Simulation summary

With HSE06 hybrid DFT, we obtain for a-In-Zn-O (In:Zn = 5:1) containing an O_i defect (at a site where it rests at charge 0 as a peroxide ion, with O bonded to In at 2.12 Å, In at 2.19 Å, and O bonded to In at 2.18 Å, In at 2.42 Å) (remark: a learned potential made the glass; not checked against measurements, and a related check on crystals missed; the RPA puts such levels lower in energy; one site in one model) a trap depth E_c − E_t (0/2-) of 0.30 eV.

With rev-vdW-DF2, we obtain for an ordered monolayer of the phosphonic acid C7H9O3P (R-PO(OH)2 → RPO3H* + H*, R = benzyl, H* on a surface anion) on pristine (001) facet of monoclinic-phase HfO2 (3.79 molecules per nm², 2 per cell) (remark: not checked against measurements; the surface may rebuild to a lower form; includes a rearrangement of the surface) a grafting energy per molecule from the vapour onto the ungrafted surface (favourable when negative) of -3.72 eV and a reaction energy per unit area relative to the uncoated surface and gas-phase molecules (negative = favorable) of -14.1 eV/nm².

Calculations on Si–N bond rupture upon H3PO4 attack on the silicon nitride model compound SiF3-NHSiH3 in aqueous media (4 further explicit waters, etchant at 1 mol/L, associative path) with LC-ωPBE-D3(BJ)/SMD//B3LYP-D4 (remark: this method missed its lab check; in ωB97M-V/SMD it lies below a neighboring minimum, so is no barrier from that side) yield a ΔG(TS4) vs. separated reactants (H transfer, 25 °C) of -42.0 kJ/mol.

With r2SCAN ΔSCF on r2SCAN+rVV10 geometries, we obtain for a C atom (in C2CoNO3; bonded to O and Co, and to Ir of the surface) of reacted Co(CO)3(NO) (split into C2CoNO3 (on Ir) and CO (on Ir)) on clean Ir(111) surface (coverage 0.98 per nm²) (remark: its lab check passed, but had no case like this; other products may be lower) a C 1s BE (vs. E_F, one-point calibration to experiment) of 285.55 eV.

Calculations on OH⁻ attack on a Ga(OH)2(H2O)-AsH2 cluster representing GaAs with Ga–As bond rupture in aqueous medium (2 further explicit waters, etchant at 1 mol/L, hydrolysis) with LC-ωPBE-D3(BJ)/SMD//B3LYP-D4 (remark: this method missed its lab check; the change with temperature is unreliable; the metal has fewer neighbors than in many solids, so may react far more easily than its film; the metal may hold too few waters; ωB97M-V's barriers on metals are below measured ones) yield a log10 k (Eyring, per bond, k in s⁻¹, 80 °C, 1 M etchant) of -0.7.

With r2SCAN+rVV10, we obtain for the reaction SnH4(g) + H* → SnH3* + H2(g) (exchange with a surface group; the two bonds swap partners) at a surface Ge atom on hydrogen-terminated Ge(001)-2×1 surface (2.56 nm² cell) (remark: not checked against measurements) an activation barrier from the adsorbed state of 1.65 eV, a relative energy of the transition state (zero = separated reactants) of 1.41 eV, an energy barrier of the reverse surface reaction, from adsorbed products of 2.08 eV and an overall activation energy, largest rise from any state to a later one, with desorption included of 1.65 eV.

Calculations on the first transition state in the aqueous cleavage of the Ge-O bond of Ge(OH)3-OSiH3 (a cluster model of SiGe's oxide) by F⁻ (6 further explicit waters, etchant at 1 mol/L, associative path; at this point: Ge-F forms) with ωB97M-V/SMD//B3LYP-D4 yield a WBI(Ge–O_leaving) of 0.64, an IAO net charge q(Ge) of the central atom of 1.74 e, a leaving O atom charge (IAO) of -0.98 e and a Wiberg bond index (WBI) for the incipient Ge–F bond of 0.15.

With PBEsol on HSE06 geometries, we obtain for a N–vacancy defect pair (N_O–V_O) in ZrSiO4 (zirconium orthosilicate) in I4_1/amd (charge 0, spin 1/2, about Cs symmetry, nucleus: Zr with 1 N at 2.11 Å and 7 O at 2.14 to 2.34 Å, 3.55 Å from the atom with the most spin) (remark: this charge is never the stable one; the isotropic part is numerically unsure by about 3 MHz; the isotropic part lacks core polarization) an isotropic hyperfine parameter a for zirconium-91 of -40.8 MHz.

With HSE06 on r2SCAN geometries, we obtain for an O atom (bonded to 2 In and 2 Zn; 3.97 Å from the defect) at interstitial H (charge -1; as H on metal; nearest metals Zn at 1.6 Å, Zn at 1.7 Å, Ga at 2.5 Å, Zn at 2.5 Å and Ga at 3.0 Å) in amorphous phase of In-Ga-Zn-O with 2:1:3 cation stoichiometry (remark: such values missed their lab check; a learned potential made the glass; usually not the lowest form at this charge) a ¹⁷O quadrupole coupling C_Q (eQV_zz/h) of 3.14 MHz.

With LAK on r2SCAN geometries, we obtain for an O atom (bonded to 2 Ga and 1 Zn; 3.52 Å from the defect) at an O vacancy (charge 0; the missing O was bonded to 4 Zn; nearest metals Zn at 1.6 Å, Zn at 1.8 Å, Zn at 1.8 Å, Zn at 2.9 Å and Zn at 3.1 Å) in amorphous phase of In-Ga-Zn-O with 1:3:6 cation stoichiometry (remark: such values missed their lab check; a learned potential made the glass) a ¹⁷O quadrupole coupling C_Q (eQV_zz/h) of 4.99 MHz.

With DFT (PBEsol), we obtain for rock-salt CaO with 4 Be for Ca in 16 formula units (one quasi-random cell, stress-free, space group P1, pseudocubic axes a ≤ b ≤ c, single domain at 0 K and fixed strain) (remark: not checked against measurements) a b-axis large-signal dielectric constant κ for a ±1 MV/cm field swing of 12.2, a field-induced polarization at 1 MV/cm along the b axis, for the stiffer field polarity of 0.99 μC/cm², an energy-storage density W at E = 1 MV/cm (E ∥ b, stiffer polarity) of 0.49 J/cm³, an electric-field-induced polarisation under 1 MV/cm in the more polarisable sense of the b axis of 0.99 μC/cm² and a stored energy density at 1 MV/cm along the b axis for the softer field polarity of 0.50 J/cm³.

With r2SCAN meta-GGA, we obtain for an added Ge atom in a-Ta50N32O18 (relaxed from the largest voids, mean over sites) (remark: this method missed its lab check; a learned potential made the glass; single hops understate the barrier to diffusion) an activation energy of the lowest-barrier elementary jump of 2.12 eV and a saddle-point solution energy of the lowest-barrier hop vs. bulk Ge of 2.86 eV.

Calculations on the splitting of surface-bound SiH3N(CH3)2 into adsorbed SiH2N(CH3)2 and one hydrogen adatom on the silicon-terminated (10-12) face of NbSi2 precovered with 16.3 fluorine atoms per square nanometer (1.53 nm² cell) with harmonic transition-state theory on rev-vdW-DF2 (remark: this method missed its lab check on clean surfaces' barriers; the surface itself rearranges; it may split as it lands; the layer has a lower arrangement that the search missed; the layer rearranges into a higher form than its reference, and a lower one may exist; may include a further rebuilding of the surface; may be too fast, as any rise to the separated fragments isn't counted) yield a log10(k_1/s⁻¹), forward step, T = 200 °C of 2.2, a log10(k_1/s⁻¹), forward step, T = 300 °C of 3.9 and a log10(k_1/s⁻¹), forward step, T = 400 °C of 5.1.

Calculations on Pt at the hcp Ru Σ7 (21-30)[0001] symmetric tilt GB (one solute atom per 0.61 nm²) with r2SCAN meta-GGA (remark: not checked against measurements; the host has moments that may be an artifact) yield a free-surface segregation energy, ΔE_seg^FS, relative to substitutional solute in bulk Ru, for the lowest-energy site on either fracture surface (negative = segregation favored) of -0.90 eV.

With DD-r2SCAN, we obtain for a B–H defect pair (B_Be–H_i) in alpha-beryllia (in its lowest form at each charge) (remark: the pair may not be bound; not checked against measurements) a relaxation volume in charge state +2 with the Fermi level at the valence band maximum of 3.2 Å3, a charge-state +2 relaxation volume, Fermi level pinned to the conduction band edge of 19.5 Å3, a strain derivative of the defect formation energy, dE_f/dε, for biaxial tension in the (001) plane, q = +2, E_F at the VBM of 56 meV/%, a lowest slope of formation energy vs. tensile strain among defect orientations, uniaxial stress along [100], charge +2, Fermi level at the valence band maximum of 19 meV/% and a max ∂E_form/∂ε for [100] uniaxial stress, tension positive, maximum taken over orientations, charge state q = +2, ε_F = VBM of 26 meV/%.

With r2SCAN meta-GGA, we obtain for S on As's site next to a vacancy of Ga in zinc-blende GaAs in F-43m (charge -2) (remark: such values missed their lab check, which had only other elements; one k-point can split like atoms by about 0.3 eV) an average change in gallium 2p binding energy from its perfect-crystal value for 3 atoms 3.0 Å from the defect center (initial-state approximation) of -0.06 eV, an average change in gallium 2p binding energy from its perfect-crystal value for 6 atoms 4.1 Å from the defect center (initial-state approximation) of -0.60 eV and an average change in gallium 2p binding energy from its perfect-crystal value for 3 atoms 5.0 Å from the defect center (initial-state approximation) of -0.62 eV.

With B3LYP-D4/C-PCM, we obtain for HCl-induced splitting of InCl2(H2O)-NHIn(OH)2(H2O) (InN model cluster) at its In–N bond under aqueous conditions (3 further explicit waters, etchant at 1 mol/L, its parts already together, a path on which the metal first binds the new group) (remark: this method missed its lab check; the metal has fewer neighbors than in many solids, so may react far more easily than its film; the metal may hold too few waters; ωB97M-V's barriers on metals are below measured ones; forms with a further bridge, which can be much lower, were left out) a free energy rise between the two structures that determine the ωB97M-V barrier (25 °C) of 65.0 kJ/mol.

Calculations on CHCHCCHC adsorbed on the Co/Si termination of CoSi2(110) with r2SCAN+rVV10//rev-vdW-DF2 (remark: the same calculation in rev-vdW-DF2 missed its lab check) yield a formation energy referenced to gas-phase CH4 and H2 of 5.88 eV.

With r2SCAN+rVV10, we obtain for a single P adatom on Cu(110) (remark: not checked against measurements) an adsorption energy relative to the free atom (negative = bound) of -4.956 eV.

Calculations on the elementary step *SiClI → *SiI + *Cl on tetragonal-phase MoSi2(110) with mixed Mo/Si termination with RPBE//rev-vdW-DF2 yield an energy barrier for the surface reaction from the adsorbed initial state of 0.34 eV.

With PBEsol on rescaled r2SCAN geometries, we obtain for a freestanding (10-10) thin film (t = 1.9 nm) of Pd2Al3 in P-3m1 (16 atomic layers, both faces Al-terminated, 300 K, current along [0001]) (remark: not checked against measurements) a ballistic-limit G/W (chemical potential shift Δμ = -0.2 eV) of 9.03 G₀/nm, a ballistic-limit G/W (chemical potential shift Δμ = -0.1 eV) of 8.51 G₀/nm, a ballistic-limit G/W (chemical potential shift Δμ = +0.1 eV) of 8.32 G₀/nm and a ballistic-limit G/W (chemical potential shift Δμ = +0.2 eV) of 8.98 G₀/nm.

Calculations on an O atom (neighbours Ga at 1.83 Å (which has 4 O), Ga at 1.86 Å (4 O), Ga at 1.92 Å (5 O)) in Ga2O3 in the amorphous phase (defect-free, quenched sample 5, 1 eV broadening, energy scale calibrated to ZnO's measured peak) with LAK with a full core hole on r2SCAN geometries (remark: such values missed their lab check; a learned potential made the glass) yield an O K-edge onset energy (σ = 0.25 Mb) of 533.28 eV, an absorption-weighted mean photon energy ⟨E⟩ at the O K edge from 528 to 548 eV of 538.76 eV, an O K-edge XAS peak position (1st of 2 peaks) of 535.7 eV and an energy position of oxygen K-edge XANES peak 2 of 2 of 537.7 eV.

Calculations on a C atom (in C7H13N2Ti; bonded to H, 2 C and Ti; one of 5 alike) of the adsorbed product of the step N-Ti(C5H5)(NMe2)2* + NH3 → N-Ti(C5H5)(NH2)(NMe2)* + HNMe2 (earlier: TiCp(NMe2)3 binds at N-H and loses NMe2 as HNMe2) on TiN(111) with a full NH adlayer extending the nitrogen sublattice (coverage 1.08 per nm²) with r2SCAN ΔSCF on r2SCAN+rVV10 geometries (remark: not checked against measurements; an idealized termination; the product may have lower forms) yield an initial-state part of the C 1s shift (relative to C bonded to H, 2 C and Ti in gaseous TiCp(NMe2)3, after adding the adsorbate-free surface's work function) of -0.28 eV.

Calculations on the acid dissociation [Fe(C2H8N2)(H2O)4]²⁺ ⇌ [Fe(C2H8N2)(OH)(H2O)3]⁺ + H⁺ in water (ligand, in any protonation state: ethylenediamine) with PBE0-D3(BJ)/SMD//B3LYP-D4 with 12 explicit outer waters (remark: the same calculation in ωB97M-V/SMD missed its lab check; the method's mean absolute error on like measurements is 2.2 log units) yield a pKa (25 °C) of 7.1.